DFT results

In the lab, BaHf0.5Ti0.5O3 (alloy, Pm-3m) shows a static permittivity of 90 (film, approximate, after 700 °C anneal, on TiN). Within DFT (r2SCAN), Ba2HfTiO6 (Amm2) is found to have an εs of 33.8.

Na2K2Se3S3 (P1) was studied in r2SCAN+rVV10, where its εs equals 10.8.

Within r2SCAN+rVV10, SrSb2S4 (R-3m) is found to have an εs of 79.2.

Within DFT (r2SCAN), ZnScLiP2 (P3m1) is found to have an εs of 25.5.

Within DFT (r2SCAN), LiAs (P2_12_12_1) is found to have an εs of 18.5.

As measured, AlNaSiO4 (nepheline, P63) has a static permittivity of 6.2 (at 50 Hz). Within DFT (r2SCAN), AlNaSiO4 (I-4) is found to have an εs of 5.6.

zinc-blende BeTe was studied in r2SCAN+rVV10, where its εs equals 8.1.

Experimentally, GaPO4 (P3121) has a static permittivity of 6.6 (along c, constant stress). Within DFT (r2SCAN), GaPO4 (C2221) is found to have an εs of 4.7.

As measured, V2O5 (Pmmn) has a static permittivity of 13.84. V2O5 (Imm2) was studied in DFT (r2SCAN), where its εs equals 33.1.

Within DFT (r2SCAN), K3SbS4 (R3c) is found to have an εs of 7.3.

Within r2SCAN+rVV10, Bi2Cs3Cl9 (P-3m1) is found to have an εs of 8.6.

PaLiP2 (P2_1/c) was studied in r2SCAN+rVV10, where its εs equals 46.2.